Calculated properties

PBEsol on r²SCAN+rVV10 geometries predicts that a free-standing (111) slab of polar orthorhombic (Pca21) Hf0.5Zr0.5O2 with 5 cation layers (polarization along the c axis, alternating Hf/Zr layers, coverage of 6 H2O per 45 Å² on each surface) (remark: not checked against measurements) has a relative energy of the parent bulk polymorph, referenced to bulk monoclinic P21/c of 55.2 meV per cation.